Computed values

formula  space group  system  theory  Bader charge on a single In atom at 3.6 Å from the defect centre [e]  average net Bader charge of 2 oxygen atoms at a distance of 3.9 Å from the defect centre [e]
InGaZnO4  P2/m  Ti on Ga's site, Ga and Zn ordered in rows, charge +1  DFT (r2SCAN)  1.94  -1.30